{"compound": "monoclinic zirconium oxide", "space_group": "No. 14", "system": "Al–Ge complex (Al_{Zr}–Ge_{Zr}), charge 0, spin 1/2, about C1 symmetry, nucleus: Zr with 7 O at 2.03 to 2.29 Å, 2.21 Å from the atom with the most spin", "method": "PBEsol on HSE06 geometries", "remark": "a lower, rearranged state exists", "CQ(⁹¹Zr) [MHz]": 31.0, "spin density integrated over the atom's Voronoi cell [electrons]": -0.007}
{"compound": "HfZrO4", "space_group": "Pc", "system": "Si on Hf's site next to Sr on Hf's site, polar orthorhombic phase, Hf and Zr in alternate (001) planes, charge -1, spin 1/2, about C1 symmetry, nucleus: Zr with 7 O at 2.06 to 2.34 Å, 2.15 Å from the atom with the most spin", "method": "PBEsol on HSE06 geometries", "remark": "this charge is never the stable one", "CQ(⁹¹Zr) [MHz]": 33.3, "spin density integrated over the atom's Voronoi cell [electrons]": 0.007}
{"compound": "alpha-quartz silicon(IV) oxide", "system": "Zr–O complex (Zr_{Si}–O_{i}), charge -1, spin 1/2, about C1 symmetry, nucleus: Zr with 5 O at 1.95 to 2.06 Å, part of the defect, 2.06 Å from the atom with the most spin", "method": "DFT-HSE06", "CQ(⁹¹Zr) [MHz]": -36.6, "EFG asymmetry parameter η": 0.43, "spin density integrated over the atom's Voronoi cell [electrons]": -0.022, "s-orbital spin population in the atom's PAW sphere [electrons]": -0.004, "p-orbital spin population in the atom's PAW sphere [electrons]": -0.001, "atomic d spin population ρd (PAW sphere) [electrons]": -0.016}
{"compound": "aluminium nitride", "system": "O–Zr complex (O_{N}–Zr_{Al}), charge +1, spin 1/2, about Cs symmetry, nucleus: Zr with 4 N at 2.04 to 2.69 Å and 1 O at 2.20 Å, part of the defect and with the most spin", "method": "PBEsol on HSE06 geometries", "remark": "not checked against measurements", "CQ(⁹¹Zr) [MHz]": 14.8}
{"compound": "zircon (ZrSiO4)", "system": "Zr vacancy (V_{Zr}), charge -1, spin 1/2, about C1 symmetry, nucleus: Zr with 8 O at 2.11 to 2.29 Å, 4.22 Å from the atom with the most spin", "method": "DFT-HSE06", "remark": "this charge is never the stable one; the state is in doubt", "CQ(⁹¹Zr) [MHz]": -21.2, "EFG asymmetry parameter η": 0.55, "spin density integrated over the atom's Voronoi cell [electrons]": 0.000}
{"compound": "A-type lanthanum(III) oxide", "system": "Zr–vacancy complex (Zr_{La}–V_{O}), charge +2, spin 1/2, on the O site with 4 La at a mean 2.39 Å, about C3v symmetry, nucleus: Zr with 6 O at 2.14 to 2.18 Å, part of the defect, 4.04 Å from the atom with the most spin", "method": "DFT-HSE06", "remark": "not checked against measurements", "CQ(⁹¹Zr) [MHz]": -36.7, "EFG asymmetry parameter η": 0.00}
{"compound": "baddeleyite-type hafnium dioxide", "system": "Zr–Cu complex (Zr_{Hf}–Cu_{i}), charge 0, spin 1/2, about C1 symmetry, nucleus: Zr with 7 O at 2.10 to 2.32 Å and 1 Cu at 2.55 Å, part of the defect and with the most spin", "method": "r2SCAN on HSE06 geometries", "remark": "not checked against measurements; this charge is never the stable one", "CQ(⁹¹Zr) [MHz]": 15.0}